First-principles data

Hf1 Mo1 N3 Zr1 in P63mc, hexagonal / r2SCAN / unit-cell edge length a: 3.049 Å / cell length c: 16.64 Å
Al2 Cu4 Y1 in I4/mmm, tetragonal / r2SCAN / unit-cell edge length a: 6.354 Å / cell length c: 5.105 Å / theoretical density: 6.397 g/cc / mean nearest-neighbour distance: 2.508 Å / shortest interatomic distance d_min: 2.417 Å
CsKNa2Te2 in C2/m / PBEsol / unit-cell edge length a: 9.261 Å / lattice parameter b: 5.347 Å / cell length c: 8.814 Å
La2 Sc1 in R32, rhombohedral, K-on-La substitution (K_La) (next to 6 La and 6 Sc), 1 in every 16 substituted / r2SCAN / unit-cell edge length a: 6.363 Å / cell length c: 17.14 Å / ⟨dNN⟩ (dopant site, 12-fold coordination): 3.759 Å / volumetric strain based on volume per atom: 1.795 %
MnCo2CuN in P2/m, Cd substituting for Cu, 1 in 6 / r2SCAN / unit-cell edge length a: 3.750 Å / lattice parameter b: 3.750 Å / cell length c: 3.899 Å / ⟨dNN⟩ (dopant site, 12-fold coordination): 2.748 Å / volumetric strain based on volume per atom: 1.440 %
Al4 B1 Ga3 N8 in Cm, monoclinic / r2SCAN / unit-cell edge length a: 9.923 Å / lattice parameter b: 6.138 Å / cell length c: 7.271 Å
calcium metagermanate perovskite in Pnma, orthorhombic, Zn-on-Ca substitution (Zn_Ca), doped with 12.5% zinc / HSE06 / unit-cell edge length a: 5.255 Å / lattice parameter b: 7.444 Å / cell length c: 5.221 Å / ⟨dNN⟩ (dopant site, 8-fold coordination): 2.435 Å / volumetric strain based on volume per atom: -1.115 %
B6 P5 Sb1 in Cm, monoclinic, Ge-on-P substitution (Ge_P) (site 4 of 5), 1 in every 10 substituted / r2SCAN / unit-cell edge length a: 17.25 Å / lattice parameter b: 3.288 Å / cell length c: 5.752 Å / ⟨dNN⟩ (dopant site, 4-fold coordination): 2.057 Å / volumetric strain based on volume per atom: 1.295 %